Computed values

crystal; symmetry; system; theory; result
RhYLiSb; F-43m, No. 216; -; GGA-PBEsol; "elastic stiffness coefficient c44 68.58 GPa; ν_VRH 0.278; vL (polycrystal) 4.912 km s⁻¹; transverse wave speed cT in a polycrystalline solid 2.725 km s⁻¹; Debye temperature derived from elastic moduli 346.9 K"
Zn3YSb3; P63/mmc, No. 194; -; HSE06; formation energy from the elements -0.4 eV atom⁻¹
PtCoBaP2; I-4m2, No. 119; fixed BaCoNiP2 cell; r²SCAN; "average nearest-neighbor distance 2.490 Å; mean bond length between the Pt site and its 4 nearest neighbours 2.299 Å"
TaAgCu4; F-43m; -; GGA-PBEsol; "ν_VRH 0.297; vL (polycrystal) 5.114 km s⁻¹; transverse wave speed cT in a polycrystalline solid 2.750 km s⁻¹; Debye temperature derived from elastic moduli 388.9 K"
CaPdIn5; P4/mmm; -; GGA-PBEsol; mean atomic volume 23 Å³/atom
ordered Al0.5Ga0.5Te; P4/mmm, No. 123; -; HISS; calculated bandgap energy 0.0 eV
Be2Zn; Fd-3m; -; GGA-PBEsol; bulk modulus B 118 GPa
CuAuRb2Se2; C2/m, No. 12; uniaxial strain ε = -1% along [001]; GGA-PBEsol; mean atomic volume 33 Å³/atom